Q: What does r2SCAN give for the neutral Al vacancy (next to 4 Al and 10 Mo) in Mo4Al3 in I4/mmm, No. 139 (periodic cell with 35 atoms)?
A: The D(E) averaged from about 0.4 eV below to about 0.4 eV above EF is 0.503 states/eV per atom.

Q: What does LAK give for BaAu2GaGe in I-4m2, No. 119?
A: The D(E) averaged from about 0.4 eV below to about 0.4 eV above EF is 0.428 states/eV per atom.